Within r2SCAN, Cd2SnSiP4 in I-4 is found to have an elastic constant C16 of 0.8 GPa.
Mg2MnNb2O8 in C2/c was studied in r2SCAN+U, where its elastic constant C46 equals 0.6 GPa.